First-principles data

SrCrO4 [I41/a] | harmonic phonons in HSE06 (as a correction to r²SCAN's) | first moment of the normalized HSE06 phonon DOS: 389 cm⁻¹ | HSE06 zero-point energy: 72.4 meV/atom | HSE06 frequency of the lowest cell-doubling zone-boundary mode (imaginary modes shown as negative): 63 cm⁻¹ | highest HSE06 phonon frequency: 1019 cm⁻¹ | one-dimensional root-mean-square displacement of oxygen at 0 K (HSE06): 0.0647 Å | HSE06 mean force constant of O: 272 N/m
PbTi2O6 [#12] | harmonic phonons in HSE06 (as a correction to r²SCAN's) | first moment of the normalized HSE06 phonon DOS: 370 cm⁻¹ | HSE06 zero-point energy: 68.9 meV/atom | HSE06 frequency of the lowest cell-doubling zone-boundary mode (imaginary modes shown as negative): 54 cm⁻¹ | highest HSE06 phonon frequency: 874 cm⁻¹ | one-dimensional root-mean-square displacement of titanium at 0 K (HSE06): 0.0384 Å | HSE06 mean force constant of Ti: 367 N/m
Ag2MgGeO4 [#82] | harmonic phonons in HSE06 (as a correction to r²SCAN's) | first moment of the normalized HSE06 phonon DOS: 320 cm⁻¹ | HSE06 zero-point energy: 59.5 meV/atom | HSE06 frequency of the lowest cell-doubling zone-boundary mode (imaginary modes shown as negative): 34 cm⁻¹ | HSE06 phonon cutoff frequency ω_max: 794 cm⁻¹
dolomite-type SrSn(BO3)2 | harmonic phonons in HSE06 (as a correction to r²SCAN's) | first moment of the normalized HSE06 phonon DOS: 522 cm⁻¹ | HSE06 zero-point energy: 97.1 meV/atom | HSE06 frequency of the lowest cell-doubling zone-boundary mode (imaginary modes shown as negative): 62 cm⁻¹ | HSE06 phonon cutoff frequency ω_max: 1410 cm⁻¹
barium yttrium oxide [#62] | harmonic phonons in HSE06 (as a correction to r²SCAN's) | first moment of the normalized HSE06 phonon DOS: 275 cm⁻¹ | HSE06 zero-point energy: 51.2 meV/atom | HSE06 frequency of the lowest cell-doubling zone-boundary mode (imaginary modes shown as negative): 40 cm⁻¹ | highest HSE06 phonon frequency: 587 cm⁻¹ | one-dimensional root-mean-square displacement of oxygen at 0 K (HSE06): 0.058 Å | HSE06 mean force constant of O: 132 N/m
Gd2MgPtO6 [#14] | harmonic phonons in HSE06 (as a correction to r²SCAN's, with PBEsol's Born charges) | first moment of the normalized HSE06 phonon DOS: 346 cm⁻¹ | HSE06 zero-point energy: 64.4 meV/atom | HSE06 frequency of the lowest cell-doubling zone-boundary mode (imaginary modes shown as negative): 57 cm⁻¹ | highest HSE06 phonon frequency: 687 cm⁻¹ | one-dimensional root-mean-square displacement of oxygen at 0 K (HSE06): 0.0541 Å | HSE06 mean force constant of O: 208 N/m
Sr6BiAl(BO3)6 [R-3] | harmonic phonons in HSE06 (as a correction to r²SCAN's) | first moment of the normalized HSE06 phonon DOS: 474 cm⁻¹ | HSE06 zero-point energy: 88.2 meV/atom | HSE06 frequency of the lowest cell-doubling zone-boundary mode (imaginary modes shown as negative): 49 cm⁻¹ | highest HSE06 phonon frequency: 1395 cm⁻¹ | one-dimensional root-mean-square displacement of strontium at 0 K (HSE06): 0.0418 Å | HSE06 mean force constant of Sr: 109.5 N/m
GdGaO3 [Pnma] | harmonic phonons in HSE06 (as a correction to r²SCAN's, with PBEsol's Born charges) | first moment of the normalized HSE06 phonon DOS: 331 cm⁻¹ | HSE06 zero-point energy: 61.5 meV/atom | HSE06 frequency of the lowest cell-doubling zone-boundary mode (imaginary modes shown as negative): 71 cm⁻¹ | highest HSE06 phonon frequency: 685 cm⁻¹ | one-dimensional root-mean-square displacement of gallium at 0 K (HSE06): 0.0347 Å | HSE06 mean force constant of Ga: 270.4 N/m
perovskite lanthanum tungsten nitride | harmonic phonons in HSE06 (as a correction to r²SCAN's) | first moment of the normalized HSE06 phonon DOS: 361 cm⁻¹ | HSE06 zero-point energy: 67.1 meV/atom | HSE06 frequency of the lowest cell-doubling zone-boundary mode (imaginary modes shown as negative): 76 cm⁻¹ | highest HSE06 phonon frequency: 1014 cm⁻¹
Sr6CaZr(BO3)6 [R-3] | harmonic phonons in HSE06 (as a correction to r²SCAN's) | first moment of the normalized HSE06 phonon DOS: 467 cm⁻¹ | HSE06 zero-point energy: 86.9 meV/atom | HSE06 frequency of the lowest cell-doubling zone-boundary mode (imaginary modes shown as negative): 54 cm⁻¹ | highest HSE06 phonon frequency: 1410 cm⁻¹ | one-dimensional root-mean-square displacement of strontium at 0 K (HSE06): 0.0429 Å | HSE06 mean force constant of Sr: 105.6 N/m
Ca6HfO8 [Fm-3m] | harmonic phonons in HSE06 (as a correction to r²SCAN's) | first moment of the normalized HSE06 phonon DOS: 308 cm⁻¹ | HSE06 zero-point energy: 57.2 meV/atom | lowest HSE06 phonon frequency among modes that double the primitive cell (negative if imaginary): 86.6 cm⁻¹ | highest HSE06 phonon frequency: 628 cm⁻¹
phenacite-type lithium orthomolybdate | harmonic phonons in HSE06 (as a correction to r²SCAN's) | first moment of the normalized HSE06 phonon DOS: 408 cm⁻¹ | HSE06 zero-point energy: 75.8 meV/atom | HSE06 frequency of the lowest cell-doubling zone-boundary mode (imaginary modes shown as negative): 40 cm⁻¹ | highest HSE06 phonon frequency: 958 cm⁻¹ | one-dimensional root-mean-square displacement of oxygen at 0 K (HSE06): 0.0645 Å | HSE06 mean force constant of O: 276 N/m
dimolybdenum trioxide [#167] | harmonic phonons in HSE06 (with PBEsol+U's Born charges) | first moment of the normalized HSE06 phonon DOS: 384 cm⁻¹ | HSE06 zero-point energy: 71.5 meV/atom | HSE06 frequency of the lowest cell-doubling zone-boundary mode (imaginary modes shown as negative): 62 cm⁻¹ | highest HSE06 phonon frequency: 746 cm⁻¹ | HSE06 mean force constant of O: 248 N/m | phonon band centre ωav of O at the HSE06 level: 491 cm⁻¹
RbGdW2O8 [#15] | harmonic phonons in HSE06 (as a correction to r²SCAN's, with PBEsol+U's Born charges) | first moment of the normalized HSE06 phonon DOS: 363 cm⁻¹ | HSE06 zero-point energy: 67.6 meV/atom | HSE06 frequency of the lowest cell-doubling zone-boundary mode (imaginary modes shown as negative): 26 cm⁻¹ | highest HSE06 phonon frequency: 971 cm⁻¹ | one-dimensional root-mean-square displacement of oxygen at 0 K (HSE06): 0.0569 Å | HSE06 mean force constant of O: 262 N/m
Sr4MnTiO8 [#65] | harmonic phonons in HSE06 (as a correction to r²SCAN's, with PBEsol+U's Born charges) | first moment of the normalized HSE06 phonon DOS: 314.4 cm⁻¹ | HSE06 zero-point energy: 58.5 meV/atom | HSE06 frequency of the lowest cell-doubling zone-boundary mode (imaginary modes shown as negative): 75 cm⁻¹ | HSE06 phonon cutoff frequency ω_max: 818 cm⁻¹
La2W2O9 [#2] | harmonic phonons in HSE06 (as a correction to r²SCAN's) | first moment of the normalized HSE06 phonon DOS: 362 cm⁻¹ | HSE06 zero-point energy: 67.3 meV/atom | HSE06 frequency of the lowest cell-doubling zone-boundary mode (imaginary modes shown as negative): 32 cm⁻¹ | highest HSE06 phonon frequency: 947 cm⁻¹ | one-dimensional root-mean-square displacement of tungsten at 0 K (HSE06): 0.0277 Å
wurtzite-stannite Cu2ZnGeS4 [Pmn21] | harmonic phonons in HSE06 (as a correction to r²SCAN's) | first moment of the normalized HSE06 phonon DOS: 212 cm⁻¹ | HSE06 zero-point energy: 39.4 meV/atom | HSE06 frequency of the lowest cell-doubling zone-boundary mode (imaginary modes shown as negative): 51 cm⁻¹ | highest HSE06 phonon frequency: 417 cm⁻¹ | one-dimensional root-mean-square displacement of germanium at 0 K (HSE06): 0.0397 Å | HSE06 mean force constant of Ge: 259 N/m
monoclinic cobalt(II) metavanadate | harmonic phonons in HSE06 (with PBEsol+U's Born charges) | first moment of the normalized HSE06 phonon DOS: 406 cm⁻¹ | HSE06 zero-point energy: 75.4 meV/atom | HSE06 frequency of the lowest cell-doubling zone-boundary mode (imaginary modes shown as negative): 36 cm⁻¹ | highest HSE06 phonon frequency: 1073 cm⁻¹ | HSE06 mean force constant of O: 268 N/m | phonon band centre ωav of O at the HSE06 level: 444 cm⁻¹
α-Ga4GeO8 [C2/m] | harmonic phonons in HSE06 (as a correction to r²SCAN's) | first moment of the normalized HSE06 phonon DOS: 407.9 cm⁻¹ | HSE06 zero-point energy: 75.9 meV/atom | HSE06 frequency of the lowest cell-doubling zone-boundary mode (imaginary modes shown as negative): 66 cm⁻¹ | HSE06 phonon cutoff frequency ω_max: 833 cm⁻¹
sinhalite (MgAlBO4) | harmonic phonons in HSE06 (as a correction to r²SCAN's) | first moment of the normalized HSE06 phonon DOS: 550.8 cm⁻¹ | HSE06 zero-point energy: 102.4 meV/atom | HSE06 frequency of the lowest cell-doubling zone-boundary mode (imaginary modes shown as negative): 86 cm⁻¹ | HSE06 phonon cutoff frequency ω_max: 1235 cm⁻¹
Ba2ZnAs2 [#72] | harmonic phonons in HSE06 (as a correction to r²SCAN's) | first moment of the normalized HSE06 phonon DOS: 109 cm⁻¹ | HSE06 zero-point energy: 20.3 meV/atom | HSE06 frequency of the lowest cell-doubling zone-boundary mode (imaginary modes shown as negative): 32 cm⁻¹ | highest HSE06 phonon frequency: 204 cm⁻¹ | one-dimensional root-mean-square displacement of zinc at 0 K (HSE06): 0.0476 Å
La2WN3 [#71] | harmonic phonons in HSE06 (as a correction to r²SCAN's) | first moment of the normalized HSE06 phonon DOS: 279 cm⁻¹ | HSE06 zero-point energy: 51.8 meV/atom | HSE06 frequency of the lowest cell-doubling zone-boundary mode (imaginary modes shown as negative): 27 cm⁻¹ | highest HSE06 phonon frequency: 789 cm⁻¹
Zn2SeS [#115] | harmonic phonons in HSE06 (as a correction to r²SCAN's) | first moment of the normalized HSE06 phonon DOS: 181 cm⁻¹ | HSE06 zero-point energy: 33.7 meV/atom | lowest HSE06 phonon frequency among modes that double the primitive cell (negative if imaginary): 59.2 cm⁻¹ | highest HSE06 phonon frequency: 322 cm⁻¹
molybdenum(IV) oxide [#62] | harmonic phonons in HSE06 (as a correction to r²SCAN's) | first moment of the normalized HSE06 phonon DOS: 435 cm⁻¹ | HSE06 zero-point energy: 80.9 meV/atom | HSE06 frequency of the lowest cell-doubling zone-boundary mode (imaginary modes shown as negative): 79 cm⁻¹ | highest HSE06 phonon frequency: 847 cm⁻¹ | one-dimensional root-mean-square displacement of oxygen at 0 K (HSE06): 0.0494 Å | HSE06 mean force constant of O: 274 N/m
VO [Pmmn] | harmonic phonons in HSE06 (as a correction to r²SCAN's, with PBEsol+U's Born charges) | first moment of the normalized HSE06 phonon DOS: 350 cm⁻¹ | HSE06 zero-point energy: 65.1 meV/atom | HSE06 frequency of the lowest cell-doubling zone-boundary mode (imaginary modes shown as negative): 137 cm⁻¹ | highest HSE06 phonon frequency: 621 cm⁻¹ | one-dimensional root-mean-square displacement of vanadium at 0 K (HSE06): 0.038 Å | HSE06 mean force constant of V: 227 N/m
GaCrO3 [#15] | harmonic phonons in HSE06 (as a correction to r²SCAN's, with PBEsol+U's Born charges) | first moment of the normalized HSE06 phonon DOS: 419 cm⁻¹ | HSE06 zero-point energy: 77.9 meV/atom | HSE06 frequency of the lowest cell-doubling zone-boundary mode (imaginary modes shown as negative): 85 cm⁻¹ | highest HSE06 phonon frequency: 802 cm⁻¹ | one-dimensional root-mean-square displacement of gallium at 0 K (HSE06): 0.0354 Å | HSE06 mean force constant of Ga: 366.2 N/m
antifluorite dimagnesium germanide | harmonic phonons in HSE06 (as a correction to r²SCAN's) | first moment of the normalized HSE06 phonon DOS: 194 cm⁻¹ | HSE06 zero-point energy: 36.0 meV/atom | HSE06 frequency of the lowest cell-doubling zone-boundary mode (imaginary modes shown as negative): 89 cm⁻¹ | highest HSE06 phonon frequency: 340 cm⁻¹ | one-dimensional root-mean-square displacement of germanium at 0 K (HSE06): 0.0423 Å | HSE06 mean force constant of Ge: 109 N/m
Ni2V4O9 [Cc] | harmonic phonons in HSE06 (with PBEsol+U's Born charges) | first moment of the normalized HSE06 phonon DOS: 384 cm⁻¹ | HSE06 zero-point energy: 71.4 meV/atom | HSE06 frequency of the lowest cell-doubling zone-boundary mode (imaginary modes shown as negative): 53 cm⁻¹ | highest HSE06 phonon frequency: 837 cm⁻¹ | HSE06 mean force constant of O: 218 N/m | phonon band centre ωav of O at the HSE06 level: 455 cm⁻¹